First-principles data

a shorted capacitor of tetragonal (P4mm) KNbO3 (001) between Ir-ended IrAl(001) electrodes (16 cation planes thick, ending in NbO2 below and KO above, CsCl-type IrAl strained to fit the film, abrupt single-domain model, polarized toward the top interface) was studied in r2SCAN+rVV10 (remark: not checked against measurements; the electrode is strained by up to 6.1%; sensitive to the k-mesh; carriers spilled into the film in r2SCAN+rVV10, so barriers and fields reflect a pinned band edge, not the interface), where its electric displacement field in the film's middle equals 32.6 μC/cm².